[HSE06 on r2SCAN geometries] InGaZnO4 (amorphous, quench rate = 270 K/ps), O atom (bonded to 3 In and 1 Zn; 2.95 Å from the defect) at an O vacancy (charge +2; the missing O was bonded to 1 In and 3 Zn; nearest metals Zn at 1.9 Å, Zn at 2.1 Å, In at 2.6 Å, Zn at 2.9 Å and Ga at 3.3 Å) (remark: such values missed their lab check; a learned potential made the glass; includes a lasting rearrangement of the glass): ¹⁷O quadrupolar coupling constant C_Q = -2.14 MHz